Computed values

| compound | symmetry | system | theory | remark | result |
|---|---|---|---|---|---|
| HfO$_2$:Ca (6.25 cat%) in the monoclinic P21/c phase with compensating V_O on 3.12% of sites | - | clamped to the polar phase's (111) plane at +2% biaxial strain, in its own lowest orientation, one quasi-random Hf30Ca2O62 cell | PBEsol | not checked against measurements | computed band gap (counting any defect levels) 3.54 eV |
| antipolar orthorhombic (Pbca) HfO2 with Gd on 12.5% of the cation sites, Ti on 6.25% of the cation sites and compensating vacancies on 3.12% of the O sites | - | stress-free, one quasi-random Hf26Gd4Ti2O62 cell | HSE06 on r2SCAN+rVV10 geometries | not checked against measurements; 4f levels left out | computed band gap (counting any defect levels) 4.79 eV |
| wurtzite ZnO doped with 50% Be on the cation sites | - | stress-free, one quasi-random Zn24Be24O48 cell | LDA | the same calculation in HSE06 missed its lab check | computed band gap (counting any defect levels) 2.61 eV |
| (Y, Ta) co-doped rutile TiO$_2$ with 1 Y and 1 Ta on Ti sites in 16 formula units | - | lowest arrangement found, stress-free, space group Cm | LDA | not checked against measurements; the rutile cell can't hold a distortion that may lower it | computed band gap 1.79 eV |
| antipolar orthorhombic (Pbca) HfO2 with Co on 3.12% of the cation sites and compensating vacancies on 1.56% of the O sites | - | stress-free, one quasi-random Hf31CoO63 cell | HSE06 on r2SCAN+rVV10 geometries | not checked against measurements | computed band gap (counting any defect levels) 4.41 eV |
| ZrO$_2$:Co (3.12 cat%) in the monoclinic P21/c phase with compensating V_O on 1.56% of sites | - | stress-free, one quasi-random Zr31CoO63 cell | LDA | not checked against measurements | computed band gap (counting any defect levels) 0.54 eV |
| rutile-structured TiO$_2$ | - | (111) film clamped to the lattice of RuO2, space group C2/m | DD-PBE0 on r2SCAN+rVV10 geometries | not checked against measurements | computed band gap 3.08 eV |
| wurtzite GaN doped with 8.33% Gd on the cation sites | - | (0001) film at -1% biaxial strain, one quasi-random Ga44Gd4N48 cell | LDA | the same calculation in HSE06 missed its lab check; 4f levels left out | computed band gap (counting any defect levels) 2.09 eV |
| nonpolar orthorhombic Pbcn polymorph of Hf$_{0.5}$Zr$_{0.5}$O$_2$ in which Ga occupies 3.12% of the metal positions and F occupies 1.56% of the anion positions | - | stress-free, one quasi-random Zr16Hf15GaO63F cell | HSE06 on r2SCAN+rVV10 geometries | not checked against measurements | computed band gap (counting any defect levels) 6.10 eV |
| rutile TiO2 with 1 Al for Ti and 1 interstitial H in 8 formula units | - | lowest arrangement found, (101) film clamped to the lattice of MoO2, space group P1 | HSE06 on r2SCAN+rVV10 geometries | not checked against measurements; for one orientation of the dopants | computed band gap 3.85 eV |
| monoclinic (P21/c) HfO2 with In on 6.25% of the cation sites and Nb on 6.25% of the cation sites | - | stress-free, one quasi-random Hf28In2Nb2O64 cell | LDA | not checked against measurements | computed band gap (counting any defect levels) 3.09 eV |
| N-doped Pca2₁ Hf$_{0.5}$Zr$_{0.5}$O$_2$ with N substituting on 9.38% of the anion sublattice and compensating O vacancies on 4.69% of O sites | - | stress-free, one quasi-random Hf16Zr16O55N6 cell | r2SCAN+rVV10 | not checked against measurements; a more distorted form of the stress-free polar phase is lower | computed band gap (counting any defect levels) 3.49 eV |
| wurtzite AlN alloyed with Zn and Si at 8.33% and 8.33% of the cation sites, respectively | - | (0001) film at -2% biaxial strain, one quasi-random Al40Zn4Si4N48 cell | HSE06 on r2SCAN+rVV10 geometries | this method missed its lab check | computed band gap (counting any defect levels) 4.86 eV |
| Nb$_2$F$_5$ | Im$\bar{3}$m | - | r2SCAN+rVV10//rev-vdW-DF2 | has imaginary modes; open d shells are described poorly without a U; on a k-mesh that can miss the band edges | computed band gap 0.32 eV |
| Si-doped rutile TiO$_2$ (1 Si replacing Ti in 8 formula units) | - | (001) film at -2% biaxial strain, space group C2/m | HSE06 on r2SCAN+rVV10 geometries | not checked against measurements | computed band gap 3.44 eV |
| zinc blende Al$_{0.67}$Sc$_{0.33}$N doped with 4.17% Lu on the cation sites | - | stress-free, one quasi-random Al30Sc16Lu2N48 cell | HSE06 on r2SCAN+rVV10 geometries | this method missed its lab check | computed band gap (counting any defect levels) 3.92 eV |
| antipolar orthorhombic (Pbca) HfO2 with Ti on 6.25% of the cation sites | - | clamped to the polar phase's (001) plane at -1% biaxial strain, in its own lowest orientation, one quasi-random Hf30Ti2O64 cell | HSE06 on r2SCAN+rVV10 geometries | not checked against measurements | computed band gap (counting any defect levels) 4.74 eV |
| wurtzite GaN doped with 4.17% Lu on the cation sites | - | stress-free, one quasi-random Ga46Lu2N48 cell, lowest unconstrained path found for polarization reversal in 48 formula units | HSE06 on r2SCAN+rVV10 geometries | - | computed band gap (at the transition state) 3.04 eV |
| HfO$_2$ in the tetragonal P42/nmc structure with Mg replacing 3.12% of the cations, charge-balanced by vacancies on 1.56% of the O sites | - | clamped to the polar phase's (001) plane at -2% biaxial strain, in its own lowest orientation, one quasi-random Hf31MgO63 cell | r2SCAN | not checked against measurements; the tetragonal cell is distorted, and is tetragonal only on average | computed band gap (counting any defect levels) 4.89 eV |
| polar orthorhombic (Pca21) Hf$_{0.5}$Zr$_{0.5}$O$_2$ with Ge on 6.25% of the cation sites | - | (001) film at -1% biaxial strain, one quasi-random Hf15Zr15Ge2O64 cell, uniform polarization reversal with oxygen crossing the cation planes, through Pbcm | HSE06 on r2SCAN+rVV10 geometries | - | computed band gap (at the transition state) 5.28 eV |
| ZrO$_2$ (polar orthorhombic Pca2₁) doped with Mg on 3.12% of the cation sublattice and charge-balanced by vacancies on 1.56% of O sites | - | clamped to the polar phase's (111) plane at +1% biaxial strain, in its own lowest orientation, one quasi-random Zr31MgO63 cell | HSE06 on r2SCAN+rVV10 geometries | not checked against measurements | computed band gap (counting any defect levels) 5.14 eV |
| tetragonal P42/nmc Hf$_{0.5}$Zr$_{0.5}$O$_2$ co-doped with Nb on 6.25% of cation sites and N on 3.12% of anion sites | - | stress-free, one quasi-random Hf15Zr15Nb2O62N2 cell | HSE06 on r2SCAN+rVV10 geometries | not checked against measurements | computed band gap (counting any defect levels) 4.79 eV |
| w-ZnO | - | (0001) film at -2% biaxial strain | HSE06 on r2SCAN+rVV10 geometries | this method missed its lab check | computed band gap 2.54 eV |
| m-ZrO$_2$ (P21/c) | - | clamped to the polar phase's (001) plane at -1% biaxial strain, in its own lowest orientation | PBEsol | not checked against measurements | computed band gap 3.64 eV |
| polar orthorhombic (Pca21) HfO$_2$ with Si on 6.25% of the cation sites | - | (001) film at -3% biaxial strain, one quasi-random Hf30Si2O64 cell, uniform polarization reversal with the polar and spacer layers swapping roles | HSE06 on r2SCAN+rVV10 geometries | - | computed band gap (at the transition state) 6.05 eV |
| monoclinic P21/c phase of Hf$_{0.5}$Zr$_{0.5}$O$_2$ with 1.56% uncompensated vacancies on the O sublattice | - | clamped to the polar phase's (111) plane at +2% biaxial strain, in its own lowest orientation, one quasi-random Hf16Zr16O63 cell | HSE06 on r2SCAN+rVV10 geometries | not checked against measurements | computed band gap (counting any defect levels) 2.52 eV |
| monoclinic (P21/c) ZrO2 with Ge on 6.25% of the cation sites | - | stress-free, one quasi-random Zr30Ge2O64 cell | HSE06 | not checked against measurements | computed band gap (counting any defect levels) 5.28 eV |
| Hf$_{0.5}$Zr$_{0.5}$O$_2$ (polar orthorhombic Pca2₁) doped with Sc on 6.25% of the cation sublattice and charge-balanced by vacancies on 1.56% of O sites | - | (001) film at -2% biaxial strain, one quasi-random Hf15Zr15Sc2O63 cell | HSE06 on r2SCAN+rVV10 geometries | not checked against measurements | computed band gap (counting any defect levels) 5.03 eV |
| orthorhombic antipolar ZrO$_2$ (space group No. 61, Pbca) containing germanium on 3.12% of its cation sites | - | stress-free, one quasi-random Zr31GeO64 cell | r2SCAN | not checked against measurements | computed band gap (counting any defect levels) 3.91 eV |
| C-doped t-ZrO$_2$ (P42/nmc, 3.12% C on cation sites) | - | stress-free, one quasi-random Zr31CO64 cell | PBEsol | not checked against measurements | computed band gap (counting any defect levels) 3.91 eV |
| Sr/F co-substituted rutile TiO$_2$ (1 Ti-site Sr and 2 O-site F per 8 f.u.) | - | lowest arrangement found, stress-free, space group Imm2 | PBEsol | not checked against measurements | computed band gap 2.63 eV |
| monoclinic P21/c HfO$_2$ co-doped with La (3.12%) and Nb (3.12%) on the cation sublattice | - | stress-free, one quasi-random Hf30LaNbO64 cell | HSE06 | not checked against measurements | computed band gap (counting any defect levels) 4.56 eV |